DFT results

a-InGaZnO (In:Ga:Zn = 5:1:3), In atom (bonded to 6 O; 3.71 Å from the defect) at an O vacancy holding one H (charge +1; as H on metal; the missing O was bonded to 3 In and 1 Zn; nearest metals In at 2.0 Å, In at 2.2 Å, Zn at 2.2 Å, In at 2.7 Å and In at 3.5 Å)
functional: HSE06 on r²SCAN geometries
remark: such values missed their lab check, which had only other elements; a learned potential made the glass
¹¹⁵In quadrupole coupling C_Q (eQV_zz/h): 158 MHz

amorphous InGaZnO4 of low density (5.53 g/cm³), In atom (bonded to 4 O and 1 H; to 5 O without the defect; 2.35 Å from the defect) at an O vacancy holding one H (charge +1; as H on metal; the missing O was bonded to 1 In, 2 Ga and 1 Zn; nearest metals Ga at 1.7 Å, In at 2.5 Å, Ga at 2.6 Å, Zn at 2.7 Å and Ga at 3.4 Å)
functional: DFT (r2SCAN)
remark: such values missed their lab check, which had only other elements; a learned potential made the glass
¹¹⁵In quadrupole coupling C_Q (eQV_zz/h): -234 MHz
EFG asymmetry parameter η: 0.24

a-InGaZnO (In:Ga:Zn = 3:1:2), In atom (bonded to 6 O; 3.29 Å from the defect) at an O vacancy (charge 0; the missing O was bonded to 2 In and 1 Ga; nearest metals In at 1.7 Å, In at 1.9 Å, Ga at 2.3 Å, In at 3.3 Å and In at 3.7 Å)
functional: HSE06 on r²SCAN geometries
remark: such values missed their lab check, which had only other elements; a learned potential made the glass; it may ionize in a larger cell
¹¹⁵In quadrupole coupling C_Q (eQV_zz/h): -125 MHz

a-InGaZnO (In:Ga:Zn = 2:1:1), In atom (bonded to 5 O at 2.06 to 2.33 Å), non-defective cell, melt-quench realization 1
functional: DFT (r2SCAN)
remark: such values missed their lab check, which had only other elements; a learned potential made the glass
¹¹⁵In quadrupole coupling C_Q (eQV_zz/h): -299 MHz
EFG asymmetry parameter η: 0.85